First-principles data

[PBE+D3(BJ)] AlGa₃Te₂SeS (No. 156): harmonic average of the effective mass of holes over crystal directions = 0.349 m_e, ΔH_mix relative to Ga₄Te₂SeS (P3m1) and Al₄Te₂SeS (P3m1) = 13.07 meV per atom
[DFT (PBE)] RbK2AuO (P4/mmm) (remark: doubtful: the gap is so narrow that the bands may be inverted): harmonic average of the effective mass of holes over crystal directions = 1.518 m_e
[DFT (PBE)] LuBiAl₂O₆ (No. 146): harmonic average of the effective mass of holes over crystal directions = 1.610 m_e, arithmetic mean of the Voigt and Reuss shear moduli = 90.68 GPa, Young's modulus (Voigt–Reuss–Hill average) = 224.8 GPa, highest phonon frequency at q = 0 for the cell used in the calculation = 702.5 cm^-1, ΔH_mix relative to BiAlO₃ (R3c) and LuAlO₃ (R3c) = 18.34 meV per atom, Hill-averaged Poisson ratio = 0.239
[DFT-LDA] tetragonal BiOI (P4/nmm), sheet, 2 layers: harmonic average of the effective mass of holes over crystal directions = 0.498 m_e